Compound  Space group  Case  Functional  Remark  Result
Na2AsSe2S  C2/m  (110) surface  band alignment in G0W0 (on r²SCAN's bands)  the crystal distorts in a learned potential  G0W0 ionization potential of the most stable surface 6.28 eV; EA (G0W0) 3.36 eV
Hf3AgTe  P4/nmm  -  r²SCAN+rVV10  -  total magnetic moment per atom 0.00 Bohr magnetons per atom
Ba₂₄BeHf₅O₃₆  P1̄  -  r²SCAN0  -  ΔEf -3.00 eV atom⁻¹
ZrIrZn  Cmcm  -  DFT-r2SCAN  -  total magnetic moment per atom 0.00 Bohr magnetons per atom
ordered TlBr₀.₂₅Cl₀.₇₅  Im3̄m  (310) surface plane  r²SCAN+rVV10  perhaps lowered by a distortion  γ_surf 0.35 J m-2
AgScCl₄  Cmmm  magnesium substitutional on scandium (Mg(Sc))  the study of a defect in DD-RSH-CAM (in r²SCAN's lattice)  -  DD-RSH-CAM acceptor ionisation energy of the defect, measured from the valence band edge 1.04 eV; DD-RSH-CAM depth of the defect's deepest level from the nearer band edge 1.04 eV
ordered MgSe₀.₅S₀.₅  Pmmn  -  SCAN  -  volume per atom 22.6 Å^3/atom
TeSe₅  C2  interstitial hydrogen atom (Hᵢ)  r²SCAN+rVV10, against HSE06's band edges  -  donor ionization energy ΔED from the conduction band edge 0.67 eV; acceptor ionization energy 0.72 eV; deepest defect energy level (above the VBM or below the CBM, whichever is closer) 0.67 eV; E_f(H_i⁺, EF = E_VBM) 0.91 eV